Task: estimate the DFT-HSE06 result for the As_N–P_N center in GaN (charge +1, spin 1/2, about C1 symmetry, nucleus: Ga with 3 N at 1.92 Å and 1 As at 2.35 Å, 2.35 Å from the atom with the most spin) (remark: the isotropic part lacks core polarization).
Answer: A_iso(⁶⁹Ga) 72.0 MHz and Ga-69 dipolar hyperfine constant A_dip (A∥ = A_iso + 2A_dip) 27.7 MHz